Calculated properties

r²SCAN+SOC predicts that a neutral Sc-on-Ag antisite in ScPtAg in P4/nmm (24-atom cell) has an electronic DOS in a window of about ±0.4 eV centered on the Fermi energy of 0.530 states/eV per atom.